vdW-DF-cx run on monoclinic strontium tungsten oxide [C2/c], Cd_W, 1 in 4 finished: calculated largest energy gap near the Fermi level = 2.938 eV, calculated occupied-unoccupied gap = 0.345 eV
r2SCAN run on Rb2PdSe2 [Immm], (100) surface, 5.7 Å film (remark: doubtful) finished: WF = 3.05 eV
HSE06 run on monoclinic ordered Mg0.75Zn0.25O [Cm], Na_Mg (site 1 of 3), 1 in 12 finished: calculated largest energy gap near the Fermi level = 3.402 eV, calculated occupied-unoccupied gap = 0.233 eV, net magnetic moment of the simulation cell (spin only) = 1 Bohr magnetons, largest atomic spin magnetic moment = 0.375 Bohr magnetons
HSE12 run on cubic OsRb2F6 [Fm-3m], (111) facet, 14.9 Å film finished: magnetization M = 0.22 μ_B/atom
r2SCAN run on orthorhombic Pd2CaSb [Pnma], (100) facet, 11.3 Å film finished: calculated band gap = 0.00 eV
r2SCAN run on tetragonal Co2SrN2 [I4/mcm], (100) facet, 6.0 Å film finished: mean nearest-neighbour (NN) spacing = 1.902 Å, film thickness t from the outermost nuclear positions = 4.750 Å, minimum nearest-neighbour distance = 1.705 Å
r2SCAN run on monoclinic trivanadium tetrasulfide [C2/m] finished: mean density of states in a window of roughly ±0.4 eV centred on EF = 0.382 states/eV per atom, electron spin polarization in an energy window around EF = 31.77 %, largest atomic spin magnetic moment = 1.944 Bohr magnetons
r2SCAN run on ZnPt5Sc2, thin film exposing the (100) face, about 8 Å thick (on the ordered crystal's own axes), with Rh for the outermost Pt finished: calculated band gap = 0.00 eV
HSE06 run on trigonal TiCuNaF6 [P312] finished: calculated band gap = 2.46 eV
PBEsol run on tetragonal Ag6Ba2As5 [I4/mmm] (remark: without LO-TO splitting) finished: highest-frequency Γ mode without LO–TO splitting = 210 cm-1
optB88-vdW run on RuIr8, (110) film, about 12 Å thick ({100} on the underlying cubic axes) finished: WF = 5.41 eV
r2SCAN run on monoclinic Ga3PtY4 [Cm], Pt_Y^× (next to 5 Ga and 2 Pt), 32-atom cell finished: average outward displacement of the defect's nearest neighbors = -0.233 Å, maximum atomic displacement in the host lattice = 1.249 Å